Calculated properties

According to PBEsol, A15 Mo3Al (Pm-3n) (-1% uniaxial strain along [111]) has a DOS near EF (about ±0.2 eV) of 0.430 states/eV per atom, an elastic strain energy of 1.431 meV atom⁻¹ and a uniaxial stress (tension positive) of -2.936 GPa.

According to r2SCAN, ScSb (P4/mmm) has a softest optical mode frequency at q = 0 (negative if unstable) of 108.8 cm⁻¹.

According to PBEsol, AgCoCu2 (#10) has a DOS near EF (about ±0.2 eV) of 0.832 states/eV per atom, a mean Fermi velocity ⟨vF⟩ of 3.109 10⁵ m/s, a spin polarization P close to the Fermi level of -61.39 % and a highest spin moment of any atom of 1.465 Bohr magnetons.

According to HSE06, Hf3SSe2Te3 (#156) (-0.8% isotropic strain within the (0001) plane) has a DOS near EF (about ±0.2 eV) of 0.131 states/eV per atom.

At the LDA level, rock-salt tantalum(IV) carbide (#225) (+1.6% uniaxial deformation along [110], cell otherwise fixed) shows a DOS near EF (about ±0.2 eV) of 0.319 states/eV per atom and a mean Fermi velocity ⟨vF⟩ of 9.375 10⁵ m/s.

According to HSE06, Gd4PSnTe2 (#10) (ordered, space group P2/m, 46% unlike pairs) has a DOS near EF (about ±0.4 eV) of 0.249 states/eV per atom, a spin polarization P close to the Fermi level of 26.60 % and a highest spin moment of any atom of 7.100 Bohr magnetons.

At the LDA level, C8H8O2Te2 (#2) (remark: doubtful: it includes the strain energy of another functional's geometry) shows a formation enthalpy of -0.1 eV/atom.

According to PBEsol, NaAg2PS4 (I-42m) has a density of 3.815 g/cc, a ⟨dNN⟩ of 2.265 Å, a lattice parameter along the a axis of 6.074 Å, a c-axis length of 9.389 Å and a ⟨dNN⟩ (Na site, 8-fold coordination) of 3.336 Å.